Computed values

BLYP run on SrIr2Si2 in P4/nmm finished: density of electronic states g(E) within roughly 0.2 eV on either side of the Fermi level = 0.443 states/eV per atom